First-principles data

| Compound | Case | Theory | Remark | ⁷¹Ga QCC (C_Q) [MHz] |
|---|---|---|---|---|
| amorphous InGaZnO4 (cooled at 270 K/ps) | Ga atom (bonded to 5 O at 1.85 to 2.12 Å), defect-free, quenched sample 8 | r²SCAN with semicore states | such values missed their lab check; a learned potential made the glass | -31.5 |